Calculated properties

We ran RPBE//rev-vdW-DF2 on the reaction chd* → cyclo[CH2CHCHCHCHCH]* + H* on Ru(0001) precovered with 1.9 (Cp) per nm² (1.59 nm² cell, chd: 1,3-cyclohexadiene) (remark: any barrier to entering the layer is left out) and found that its energy of the transition state relative to the gas-phase reactant is 0.14 eV.
We ran optB88-vdW//rev-vdW-DF2 on the dissociation of adsorbed IrCl(CO)3 into adsorbed Ir(CO)3 and Cl on Si-precovered Ir(111) (7.8 Si atoms per nm²) (cell cross-section 1.03 nm^2) (remark: the same calculation in rev-vdW-DF2 missed its lab check on clean surfaces' barriers; the surface itself rearranges) and found that its energy of the transition state relative to the gas-phase reactant is -2.35 eV and its energy of the transition state less that on the clean surface, both relative to the gas is 0.74 eV.
When the reaction MoH2(EtCp)2* → MoH2(cyclo[C(CH2CH2)CHCHCHCH])(EtCp)* + H* on Mo(110) precovered with 9.1 NH per nm² (cell cross-section 1.75 nm^2) is calculated with rev-vdW-DF2 (remark: this method missed its lab check on clean surfaces' barriers; the layer has a lower arrangement that the search missed; the program warned about an electronic state; the layer rearranges into a higher form than its reference, and a lower one may exist), the energy of the transition state relative to the gas-phase reactant is -1.26 eV and the energy of the transition state less that on the clean surface, both relative to the gas is 2.81 eV.